Computed values

crystal	space group	system	method	result	measured
trigonal Ti3NbIn2C2	P3m1, no. 156	(0001) surface plane	DFT (PBEsol)	surface energy 1.86 J/m2	-
MgGaF5	C2221	-	r2SCAN meta-GGA	bulk modulus 89 GPa	-
orthorhombic MgZn2Se3	Imm2, no. 44	-	perturbation theory (r²SCAN)	electronic permittivity, as AMSET was given it 5.6	-
orthorhombic Lu2Mo3O12	-	-	HSE06 hybrid DFT	static dielectric constant 6.9	-
orthorhombic CaGaON	Pca2_1, no. 29	-	r2SCAN meta-GGA	lattice thermal conductivity in its best direction at 300 K by the Boltzmann equation in r2SCAN 8.43 W/(m K)	-
cubic ZrCu2Cd	Fm-3m, no. 225	-	r²SCAN with the coupling to phonons	Sommerfeld coefficient γ in r2SCAN 3.91 mJ/(mol K²)	-
Ca2OS	Pmmn	-	r2SCAN meta-GGA	lattice thermal conductivity along a at 300 K by the Boltzmann equation in r2SCAN 6.40 W/(m K); lattice thermal conductivity along b at 300 K by the Boltzmann equation in r2SCAN 8.62 W/(m K); lattice thermal conductivity along c at 300 K by the Boltzmann equation in r2SCAN 5.29 W/(m K); free path beyond which half of the heat is carried at 300 K by the Boltzmann equation in r2SCAN 12.9 nm; mean lattice thermal conductivity with one isotope of each element at 300 K by the Boltzmann equation in r2SCAN 6.89 W/(m K); share of the heat-carrying phonons' scattering that is by four-phonon collisions at 300 K by the Boltzmann equation in r2SCAN 13.4 %	-
tetragonal Gd2Ti2O5Te2	I4/mmm, no. 139	(001) surface plane	r2SCAN meta-GGA	surface energy 0.05 J/m2	-
cubic ScRu2Al	Fm-3m, no. 225	(110) surface plane	r2SCAN meta-GGA	work function 4.39 eV	-
Tl2Ru2O7 pyrochlore	-	(110) surface plane	r2SCAN meta-GGA	surface energy 0.98 J/m2	-
calcite (CaCO3)	-	-	r²SCAN+rVV10	density 2.75 g/cm³; energy above competing phases 9 meV/atom; cohesive energy 6.17 eV/atom	density 2.71 g/cm³ (calcite, at STP), cohesive energy 2850 kJ/mol (standard enthalpy of atomization)
SrLaMgRuO6	Pc	-	HSE06 hybrid DFT	computed least direct gap 2.74 eV	-
TiVB3	Cmcm	(131) surface	r2SCAN meta-GGA	work function 4.57 eV	-
trigonal TiMoAs2	P-3m1, no. 164	(01-11) surface plane	r2SCAN meta-GGA	work function 4.53 eV	-
monoclinic LiTi(HAsO4)(AsO4)	Pc, no. 7	element: O	r²SCAN+U, harmonic	lowest optical phonon at Γ (negative if imaginary) by r2SCAN+U 58 cm⁻¹; highest phonon at Γ without the LO shift by r2SCAN+U 2512 cm⁻¹; lowest phonon among the waves that double the cell (negative if imaginary) by r2SCAN+U 31 cm⁻¹; most imaginary phonon (negative, or 0 if there is none) by r2SCAN+U 0 cm⁻¹; top of the phonon spectrum by r2SCAN+U 2598 cm⁻¹; mean phonon frequency by r2SCAN+U 501 cm⁻¹	-
tetragonal U2RuC2	I4/mmm, no. 139	(211) surface plane	r2SCAN meta-GGA	work function 2.62 eV	-